DFT results

Crystal; System; Theory; Remark; Segregation energy relative to a substitutional site in bulk Ru (negative = favorable segregation) [eV]
Mg at the Σ13 (314̄0) symmetric tilt grain boundary about [0001] in hcp Ru; substituting for Ru 0.9 Å from the boundary plane, one solute atom per 0.83 nm²; r2SCAN; this method missed its lab check; -0.95